Crystal; Symmetry; Theory; Result
Al1 Ba1 O4 Rh1; P21/m, #11; DFT (r2SCAN); "crystallographic density Dx 5.89 g/cm3; formation energy ΔEcp relative to the most competing phases 56 meV atom⁻¹; cohesive energy 5.60 eV per atom"
Al1 Bi1 Mn1 Sc2; Pmc21, #26; r2SCAN+rVV10; "crystallographic density Dx 6.00 g/cm3; formation energy ΔEcp relative to the most competing phases 322 meV atom⁻¹; cohesive energy 3.91 eV per atom; density of states at the Fermi energy 0.67 per eV per atom"